When titanium dioxide (TiO<sub>2</sub>) (P3<sub>2</sub>21, no. 154) (+1.6% uniaxial strain along [1-100], other dimensions held) is calculated with HSE06, the calculated E<sub>g</sub> (direct) is 5.032 eV. In experiments on unstrained TiO2 (anatase, I41/amd), the smallest direct gap is 3.5 eV.